Computed values

| formula | symmetry | case | theory | remark | result |
|---|---|---|---|---|---|
| LuB₂C | #55 | neutral Lu vacancy (VLu), 32-site supercell | r2SCAN | - | average DOS within approximately ±0.4 eV of the Fermi level 0.163 states/eV per atom |
| VAu7Cu8 | I4/mmm | middle pair | PBEsol | - | average DOS within approximately ±0.4 eV of the Fermi level 0.479 states/eV per atom; spin polarisation near the Fermi level 20.71 %; largest local spin magnetic moment μ_spin 1.859 μ_B |
| ordered Zr₀.₅Ti₀.₅PtSi | #26 | Zn-on-Pt substitution (ZnPt) (next to 2 Pt, 4 Si, 4 Ti and 2 Zr), 1/8 substitution | PBEsol | - | average DOS within approximately ±0.4 eV of the Fermi level 0.443 states/eV per atom |
| intermetallic Zr₅Al₂Sn | #69 | Ti-on-Zr substitution (TiZr) (14-fold site), 1/20 substitution | r2SCAN | - | average DOS within approximately ±0.4 eV of the Fermi level 1.114 states/eV per atom |
| intermetallic Ti₄AuGa₃ | #123 | - | r2SCAN+SOC | - | average DOS within approximately ±0.4 eV of the Fermi level 0.724 states/eV per atom |
| HgSn₃SbAs | #11 | - | BLYP | - | average DOS within approximately ±0.4 eV of the Fermi level 0.477 states/eV per atom |
| LaPdZnGe₂ (lanthanum palladium zinc germanide) | #119 | neutral La on the Pd site (LaPd), 25-site supercell | optPBE-vdW | doubtful: the average over energy may be far from the value at the Fermi level itself, and can even change the other way | average DOS within approximately ±0.4 eV of the Fermi level 0.367 states/eV per atom |
| Ba₃In₂Bi₂Sb₂ (barium indium bismuth antimonide) | #8 | - | TM | - | average DOS within approximately ±0.4 eV of the Fermi level 0.236 states/eV per atom |
| ordered MoVS₁.₅Se₂.₅ | #156 | - | N12 | - | average DOS within approximately ±0.4 eV of the Fermi level 0.418 states/eV per atom; spin polarisation near the Fermi level -8.55 %; largest local spin magnetic moment μ_spin 0.572 μ_B |
| intermetallic SrPt₅ | #191 | Ni-on-Pt substitution (NiPt) (6-fold site), 1/30 substitution | r2SCAN+rVV10 | - | average DOS within approximately ±0.4 eV of the Fermi level 0.666 states/eV per atom |
| D024 TiPd3 | P63/mmc | Bi substituting for Ti (site 2 of 2), 1 in 12 | PBEsol | doubtful: the average over energy may be far from the value at the Fermi level itself, and can even change the other way | average DOS within approximately ±0.4 eV of the Fermi level 0.442 states/eV per atom |
| Zr₅Te₄ (zirconium telluride) | #87 | Sb-on-Zr substitution (SbZr) (12-fold site), 1/15 substitution | PBEsol | - | average DOS within approximately ±0.4 eV of the Fermi level 0.566 states/eV per atom |
| Sn4P5N3 | R3 | - | SG4 | - | average DOS within approximately ±0.4 eV of the Fermi level 0.250 states/eV per atom |
| Rh3Cu5 | R-3m | neutral Cu vacancy (site 1 of 3), 32-atom cell | r2SCAN | - | average DOS within approximately ±0.4 eV of the Fermi level 0.947 states/eV per atom |
| La2CeSn3Bi6 | C2/m | - | rMS-RPBEl | - | average DOS within approximately ±0.4 eV of the Fermi level 0.886 states/eV per atom |
| hafnium nitride | #194 | Cl-on-N substitution (ClN), 1/16 substitution | PBEsol | - | average DOS within approximately ±0.4 eV of the Fermi level 0.256 states/eV per atom |
| ZnVO₃ (zinc vanadium oxide) | #62 | - | PBEsol | - | average DOS within approximately ±0.4 eV of the Fermi level 0.433 states/eV per atom; spin polarisation near the Fermi level 82.95 %; largest local spin magnetic moment μ_spin 0.852 μ_B |
| Sr2Pt4Ga3As | C222 | Co substituting for Pt (site 1 of 3), 1 in 12 | r2SCAN+rVV10 | doubtful: the cells may differ in a second way, such as a distortion that only some of them made, so their differences needn't come from the stated change | average DOS within approximately ±0.4 eV of the Fermi level 0.388 states/eV per atom |
| intermetallic Nb₃Cu | #129 | neutral Cu on the Nb site (CuNb) (next to 1 Cu and 13 Nb), 32-site supercell | PBEsol | - | average DOS within approximately ±0.4 eV of the Fermi level 0.809 states/eV per atom |
| intermetallic Sc₄Pt₂Zn | #166 | Ti-on-Sc substitution (TiSc) (11-fold site), 1/16 substitution | r2SCAN+SOC | - | average DOS within approximately ±0.4 eV of the Fermi level 0.652 states/eV per atom |
| Ta₂NiSi₂ (tantalum nickel silicide) | #12 | - | r2SCAN | - | average DOS within approximately ±0.4 eV of the Fermi level 0.262 states/eV per atom; isotropic shear modulus μ (Hill approximation) 143.3 GPa; E_VRH 357.0 GPa; isotropic Poisson ratio (VRH) 0.245; polycrystalline longitudinal sound velocity 6.112 km s⁻¹; transverse sound velocity v_t of the polycrystalline aggregate 3.551 km s⁻¹ |
| intermetallic VFe₂Ni | #123 | - | r2SCAN | doubtful | average DOS within approximately ±0.4 eV of the Fermi level 0.578 states/eV per atom; spin polarisation near the Fermi level -84.42 %; largest local spin magnetic moment μ_spin 2.442 μ_B |
| Hf₁₀VSnSb₄ (hafnium vanadium tin antimonide) | #5 | Zr-on-Hf substitution (Zr_Hf) (6-fold site), 1/20 substitution | HSE06 | - | average DOS within approximately ±0.4 eV of the Fermi level 0.581 states/eV per atom |
| intermetallic RuRh₄ | #12 | neutral Ru on the Rh site (RuRh), 30-site supercell | HSE06 | - | average DOS within approximately ±0.4 eV of the Fermi level 0.902 states/eV per atom |
| CuAl2-type Ta₂Ni | - | - | MN15-L | - | average DOS within approximately ±0.4 eV of the Fermi level 0.879 states/eV per atom |
| TiTaSi (titanium tantalum silicide) | #157 | - | r2SCAN | - | average DOS within approximately ±0.4 eV of the Fermi level 0.759 states/eV per atom |
| intermetallic Pd₃Bi | #51 | neutral Pd vacancy (VPd) (site 2 of 4), 32-site supercell | r2SCAN+SOC | - | average DOS within approximately ±0.4 eV of the Fermi level 0.498 states/eV per atom |
| intermetallic RuRh₂Ga₃ | #164 | Au-on-Ru substitution (AuRu), 25% Au doping | mTASK | - | average DOS within approximately ±0.4 eV of the Fermi level 0.285 states/eV per atom |
| Au2Sn3 | R-3c | Cd substituting for Au, 1 in 12 | r2SCAN+D3(BJ)-ATM | - | average DOS within approximately ±0.4 eV of the Fermi level 0.409 states/eV per atom |
| NbW₄AlN₆ (niobium tungsten aluminum nitride) | #156 | - | r2SCAN | - | average DOS within approximately ±0.4 eV of the Fermi level 0.580 states/eV per atom |
| GaB3N2P2 | Cm | - | rVV10 | - | average DOS within approximately ±0.4 eV of the Fermi level 0.108 states/eV per atom |
| L12 PtNi₃ | #221 | Pd-on-Ni substitution (PdNi), 1/24 substitution | HSE06 | doubtful: the cell isn't fully relaxed | average DOS within approximately ±0.4 eV of the Fermi level 0.307 states/eV per atom; spin polarisation near the Fermi level -49.45 %; total spin magnetic moment of the cell 27.23 μ_B; largest local spin magnetic moment μ_spin 1.266 μ_B |